DFT results

TaSi4C5 in R3m, rhombohedral, substitutional B impurity at the C site (BC) (site 5 of 5), doped with 5% boron / GGA-PBEsol / density of states within about 0.4 eV of the Fermi level 0.225 states/eV per atom
SrRuO3 in Imma, orthorhombic, substitutional Cl impurity at the O site (ClO) (4-fold site), doped with 16.7% chlorine / GGA-PBE / density of states within about 0.4 eV of the Fermi level 0.542 states/eV per atom / spin polarisation near the Fermi level -35.94 % / net spin moment of the cell 2.804 μB / largest spin moment on one atom 1.000 μB
β-MoB2 in R-3m, rhombohedral, neutral N in an interstitial position (N_i), 24-site supercell / LAK / density of states within about 0.4 eV of the Fermi level 0.205 states/eV per atom
ordered Hf0.5Zr0.5SeTe in P3m1, trigonal, neutral Hf vacancy (VHf), 24-site supercell / r2SCAN+D3(BJ) (remark: doubtful: the cell, or its vacuum, may be too small for this result) / density of states within about 0.4 eV of the Fermi level 0.202 states/eV per atom